Computed values

- alpha-NaMnO2 (space group C2/m): r2SCAN+U bulk modulus divided by modulus of rigidity 1.50, v_l 6.85 km s⁻¹, transverse elastic wave velocity v_t 4.07 km s⁻¹, average elastic wave velocity v_m 4.51 km s⁻¹, Θ_D 607 K, minimum lattice thermal conductivity κ_min 1.7 W/m·K